[MACE-MPA-0 (machine-learned potential)] PtCo2NiIrAl5 in Cm: Debye temperature from elastic constants = 396.2 K
[SG4] RuRhAl2 in P4/mmm: Debye temperature from elastic constants = 543.7 K
[DFT-PBEsol] TiRuIrSn in Imm2: Debye temperature from elastic constants = 378.1 K
[PET-MAD-S 1.6 (machine-learned potential)] In3Ga2P5 in Imm2: Debye temperature from elastic constants = 334.7 K